Computed values

crystal & symmetry & method & result & experimental value \\
\hline
ordered AuGa0.5Al1.5 & #160 & r2SCAN meta-GGA & theoretical density 8.29 g/cm^3; energy above the convex hull of competing phases 3 meV/atom; E_coh per atom 3.83 eV atom⁻¹; N(EF) 0.29 per eV per atom & - \\
anti-CdI2-type silver subfluoride & - & r2SCAN+rVV10 & theoretical density 8.96 g/cm^3; energy above the convex hull of competing phases -54 meV/atom; E_coh per atom 3.27 eV atom⁻¹; N(EF) 0.11 per eV per atom & density 8.57 g/cm³ \\
BaPd2Si & #59 & r2SCAN meta-GGA & theoretical density 6.86 g/cm^3; energy above the convex hull of competing phases 8 meV/atom; E_coh per atom 4.47 eV atom⁻¹; N(EF) 0.37 per eV per atom & - \\
Li5PdCuSi2 & #156 & r2SCAN meta-GGA & theoretical density 3.50 g/cm^3; E_coh per atom 3.17 eV atom⁻¹; N(EF) 0.34 per eV per atom & - \\
Ba(N3)Br & #129 & r2SCAN meta-GGA & theoretical density 3.96 g/cm^3; E_coh per atom 4.48 eV atom⁻¹ & - \\
Cd2BeSi2O7 & #113 & r2SCAN meta-GGA & theoretical density 4.99 g/cm^3; energy above the convex hull of competing phases 24 meV/atom; E_coh per atom 5.37 eV atom⁻¹ & - \\
Na3TlF6 & #14 & r2SCAN meta-GGA & theoretical density 4.64 g/cm^3; energy above the convex hull of competing phases 7 meV/atom; E_coh per atom 3.67 eV atom⁻¹ & - \\
Cs2PdCl6 & P-3m1 & r2SCAN+rVV10 & theoretical density 3.80 g/cm^3; energy above the convex hull of competing phases 38 meV/atom; E_coh per atom 3.04 eV atom⁻¹ & - \\
stannite Cu2HgGeS4 & - & r2SCAN+rVV10 & theoretical density 5.59 g/cm^3; energy above the convex hull of competing phases -1 meV/atom; E_coh per atom 3.55 eV atom⁻¹ & density 5.5339 g/cm³ (low-temperature tetragonal, calculated from X-ray cell) \\
palladinite (palladium(II) oxide) & - & r2SCAN meta-GGA & theoretical density 8.11 g/cm^3; N(EF) 0.20 per eV per atom & density 8.3 g/cm³ (tetragonal, 298 K) \\
BaLuTe2 & #166 & r2SCAN meta-GGA & theoretical density 6.91 g/cm^3; E_coh per atom 4.40 eV atom⁻¹; N(EF) 0.442 per eV per atom & - \\
Ca3TlN & P63/mmc & r2SCAN+rVV10 & theoretical density 4.46 g/cm^3; energy above the convex hull of competing phases 53 meV/atom; E_coh per atom 3.52 eV atom⁻¹; N(EF) 0.40 per eV per atom & - \\
vanadium dioxyfluoride (VO2F) & #9 & r2SCAN meta-GGA & theoretical density 3.44 g/cm^3; E_coh per atom 5.45 eV atom⁻¹ & - \\
TlAg5CdSe4 & #8 & r2SCAN+rVV10 & theoretical density 7.69 g/cm^3; energy above the convex hull of competing phases 49 meV/atom; E_coh per atom 2.99 eV atom⁻¹ & - \\
Cs6O2Te & #157 & r2SCAN+rVV10 & theoretical density 4.30 g/cm^3; E_coh per atom 2.63 eV atom⁻¹ & - \\
ordered Mg0.25Zn0.75O & #221 & r2SCAN meta-GGA & theoretical density 6.13 g/cm^3; energy above the convex hull of competing phases 74 meV/atom; E_coh per atom 4.08 eV atom⁻¹ & - \\
KCo2Se2Br2 & #71 & r2SCAN+rVV10 & theoretical density 5.13 g/cm^3; energy above the convex hull of competing phases 148 meV/atom; E_coh per atom 3.48 eV atom⁻¹; N(EF) 0.26 per eV per atom & - \\
TiMoRe2 & #225 & r2SCAN meta-GGA & theoretical density 14.23 g/cm^3; energy above the convex hull of competing phases -30 meV/atom; E_coh per atom 6.69 eV atom⁻¹; N(EF) 0.32 per eV per atom & - \\
cotunnite-type barium bromide chloride & - & r2SCAN meta-GGA & theoretical density 4.43 g/cm^3; energy above the convex hull of competing phases -18 meV/atom; E_coh per atom 4.34 eV atom⁻¹ & BaBrCl (Pnma): density 4.5 g/cm³ (Eu-doped) \\
KCO3 & P-1 & DFT (PBEsol) & theoretical density 2.07 g/cm^3 & - \\
InNbTe2 & #194 & r2SCAN meta-GGA & theoretical density 7.05 g/cm^3; E_coh per atom 3.74 eV atom⁻¹; N(EF) 0.229 per eV per atom & - \\
LiInSiSe4 & P2221 & r2SCAN+rVV10 & theoretical density 4.26 g/cm^3; energy above the convex hull of competing phases 96 meV/atom; E_coh per atom 3.56 eV atom⁻¹ & - \\
Li3YF6 & Pmn21 & r2SCAN meta-GGA & theoretical density 3.42 g/cm^3; energy above the convex hull of competing phases 64 meV/atom; E_coh per atom 5.05 eV atom⁻¹ & - \\
Ca4CdO5 & P4/nmm & r2SCAN meta-GGA & theoretical density 4.30 g/cm^3; energy above the convex hull of competing phases 6 meV/atom; E_coh per atom 5.19 eV atom⁻¹ & - \\